DFT results

Formula, Symmetry, System, Functional, Remark, Result
Hf1 O8 Sn3, Cm, "neutral oxygen self-interstitial (O_i), 36-atom cell", hybrid DFT (HSE06), -, theoretical widest gap near the Fermi level 4.024 eV; theoretical gap between filled and empty levels 4.024 eV
Nb3 Si2, P4/mbm, "(101) surface plane, 9.3 Å film", DFT (r2SCAN), -, density of states within about 0.2 eV of the Fermi level 0.565 states/eV per atom
Te8 Ti5, C2/m, "neutral titanium vacancy (VTi) (7-fold site), 26-atom cell, Te-rich", hybrid DFT (HSE06), doubtful: it includes the strain energy of another functional's geometry, defect formation energy -0.06 eV
Al1 Y2 Zn1, Fm-3m, "(110) surface plane, 12.6 Å film", hybrid DFT (HSE06), doubtful: it includes the strain energy of another functional's geometry, surface energy 1.25 J/m2